Simulation summary

SnCu2S3 in Cm was studied in r2SCAN meta-GGA, where its min. S–1NN distance equals 2.244 Å and its maximum first-shell S–neighbour separation r_max equals 2.519 Å. Within PBE+D3(BJ), W3ReS2Se6 in Pm is found to have a min. S–1NN distance of 2.414 Å and a maximum first-shell S–neighbour separation r_max of 2.419 Å.